compound, symmetry, system, functional, remark, formation energy [eV]
rhombohedral VCr3InTe8, R3m, "neutral tellurium monovacancy (next to 3 Cr and 1 In), 26-atom simulation cell, with respect to the elemental phases", r²SCAN, -, 1.99
trigonal MnMgTeO6, P312, "neutral manganese interstitial, 27-atom simulation cell, with respect to the elemental phases", r²SCAN, not the ground state, -0.12
TaRuPtPd, Pmmm, "neutral Pt-on-Ta antisite, 32-atom cell, from the pure elements", PBEsol, -, 2.83
triclinic AlCo3Si5, P-1, "neutral aluminum monovacancy, 36-atom simulation cell, with respect to the elemental phases", HSE06, doubtful: it includes the strain energy of another functional's geometry, 2.25
monoclinic Sn5Mg3O8, Pm, "neutral oxygen monovacancy (site 4 of 8), 32-atom simulation cell, with respect to the elemental phases", rVV10, -, 4.25
ThOs2, Fd-3m, "neutral Os vacancy, 24-atom cell, Os-rich", PBEsol, -, 2.01
trigonal Nb2Na2Se3S, P3m1, "neutral hydrogen in an interstitial position, 32-atom simulation cell, with respect to the elemental phases", PBEsol, -, 0.46
trigonal Fe2ScBa3O9, P-3m1, "neutral barium monovacancy (site 1 of 2), 30-atom simulation cell, with respect to the elemental phases", r²SCAN, -, 9.35